Calculated properties

compound	space group	method	remark	total magnetic moment per atom [μB per atom]
InCa4LiAs4	P21	r2SCAN meta-GGA	-	0.00
LiWN2	P63/mmc	DFT (PBEsol)	-	0.00
Hg3Mg2Ca3	P63/mcm	r2SCAN meta-GGA	-	0.00
RhAsSe	Pca21	r2SCAN+rVV10	-	0.00
Ag8BrCl	P4/nmm	rev-vdW-DF2	-	0.00
Ga5Si2As5Te4	C222	r2SCAN+rVV10	-	0.00
GaInAg2Te2Se2	P1	r2SCAN meta-GGA	-	0.00
Al5Ga3O12	P1	HSE06 hybrid DFT	-	0.00
Al29Ag7Ta4	P4/mmm	r2SCAN meta-GGA	-	0.00
GaSn2VO6	R3	r2SCAN meta-GGA	the magnetic order is undecided	0.20
Cd3Si2As2Te4	I-42d	r2SCAN+rVV10	-	0.00
monoclinic Co3Se4	-	r2SCAN+rVV10	-	0.00
BeGeS2Cl2	I41/a	r2SCAN meta-GGA	-	0.00
TiZnO3	P1	r2SCANh	-	0.00
ScMgNiIn	F-43m	HSE06 hybrid DFT	-	0.00
VTl3Se4	Pnma	r2SCAN meta-GGA	-	0.00
CoNiPt	Cmcm	r2SCAN meta-GGA	-	1.05
LaLi4Te4	P-3m1	r2SCAN+D4	-	0.00
CdZn3Sb8	C2	r2SCAN meta-GGA	-	0.00
SnCl2	P-3m1	r2SCAN+rVV10	-	0.00
CrNbO4	C2/m	r2SCAN+U	-	0.00
TiBeLa3S7	P63	r2SCAN meta-GGA	the magnetic order is undecided	0.00
Ni3MgO7	P-1	r2SCAN meta-GGA	-	0.00
InGe2O6	P-31m	r2SCAN+rVV10	-	0.00